{"compound": "Cl adatom on Au(111)", "method": "r2SCAN+rVV10", "distance to the nearest Au atom (at its lowest site) [Å]": 2.64, "height above the clean surface's outermost atom (at its lowest site) [Å]": 1.88, "Bader charge (at its lowest site) [e]": -0.44, "magnitude of its Hirshfeld spin moment (at its lowest site) [μB]": 0.00, "energy in the hcp hollow less that in the fcc hollow [eV]": 0.041}